DFT results

VS<sub>2</sub>Cl<sub>2</sub> [C2/m, no. 12]
functional: r2SCAN+rVV10
formation energy: -1.1 eV per atom

ScAg<sub>2</sub>Zn [Fm-3m, no. 225]
functional: DFT-r2SCAN
formation energy: -0.2 eV per atom

Ti<sub>4</sub>TaFe<sub>5</sub> [P4/mmm, no. 123]
functional: DFT-r2SCAN
formation energy: -0.2 eV per atom

Ba<sub>2</sub>Pt<sub>4</sub>Bi<sub>3</sub>Sb [P-4m2, no. 115]
functional: r2SCAN+rVV10
formation energy: -0.7 eV per atom

Na2Li2MnO4 [C2/m]
functional: r2SCAN+U
formation energy: -1.9 eV per atom

La<sub>8</sub>Sb<sub>5</sub>Se [I-4, no. 82]
functional: r2SCAN+rVV10
formation energy: -1.4 eV per atom

IrV<sub>2</sub>S<sub>4</sub> [C2/m, no. 12]
functional: DFT-r2SCAN
formation energy: -1.0 eV per atom

K<sub>4</sub>SrPu<sub>3</sub>O<sub>12</sub> [R-3, no. 148]
functional: r2SCAN+U
formation energy: -2.6 eV per atom

Pb<sub>3</sub>As<sub>2</sub>Te<sub>2</sub>S<sub>4</sub> [R-3m, no. 166]
functional: r2SCAN+rVV10
formation energy: -0.4 eV per atom

Ca<sub>2</sub>Ru<sub>2</sub>B<sub>2</sub>C [C2/m, no. 12]
functional: DFT-r2SCAN
formation energy: -0.3 eV per atom

MgMnCu4Al2 [I41/amd]
functional: DFT-r2SCAN
formation energy: -0.2 eV per atom

Mg2InGa3 [C2/c]
functional: DFT-r2SCAN
formation energy: 0.0 eV per atom

U<sub>3</sub>NpOs<sub>2</sub> [Cm, no. 8]
functional: DFT-r2SCAN
formation energy: -0.2 eV per atom

WIr [P4/mmm]
functional: DFT-r2SCAN
formation energy: -0.3 eV per atom

Na<sub>4</sub>MnPu<sub>3</sub>S<sub>8</sub> [R-3m, no. 166]
functional: DFT-r2SCAN
formation energy: -1.7 eV per atom

ordered Hf<sub>0.5</sub>Ti<sub>0.5</sub>Fe [P4/mmm, no. 123]
functional: DFT-r2SCAN
formation energy: -0.1 eV per atom